Simulation summary

When BaMg2AuIn [I4mm] is calculated with r²SCAN, the formation energy is -0.49 eV/atom.

We ran r²SCAN on orthorhombic Ru₃IrGa₄ [#47] and found that its formation energy is -0.38 eV/atom.

We ran r²SCAN on cubic LiYAuGa [#216] and found that its formation energy is -0.67 eV/atom.

When tetragonal Ba₂Ga₃Al₄Si [#115] is calculated with r²SCAN, the formation energy is -0.38 eV/atom.

When monoclinic RbAgCaCl₄ [#11] is calculated with r2SCAN+rVV10, the formation energy is -2.01 eV/atom.

We ran r2SCAN+rVV10 on triclinic C₁₄H₁₈O₁₂S₂Zn [#2] and found that its formation energy is -0.62 eV/atom.

We ran r²SCAN on YCu2Ga5 [Immm] and found that its formation energy is -0.30 eV/atom.

We ran r2SCAN+rVV10 on orthorhombic NaCa₃Sb₂H [#71] and found that its formation energy is -1.04 eV/atom.

We ran r²SCAN on orthorhombic IrAl₃ [#63] and found that its formation energy is -0.67 eV/atom.

We ran r2SCAN+rVV10 on tetragonal La₅AgSe₈ [#82] and found that its formation energy is -2.11 eV/atom.

We ran r²SCAN on hexagonal Na₄MgCdPb₂ [#187] and found that its formation energy is -0.25 eV/atom.

We ran r2SCAN+U on tetragonal Cs₃UI₆ [#84] and found that its formation energy is -1.63 eV/atom.

We ran r2SCAN+rVV10 on Y6Si2BiSe3 [C2/m] and found that its formation energy is -1.55 eV/atom.

We ran r2SCAN+rVV10 on Ba2NpS4 [Pbam] and found that its formation energy is -2.22 eV/atom.

When Pt4Zn5Ga2 [P2/m] is calculated with r²SCAN, the formation energy is -0.48 eV/atom.

When monoclinic Y₂Cu₃Al₉ [#15] is calculated with r²SCAN, the formation energy is -0.31 eV/atom.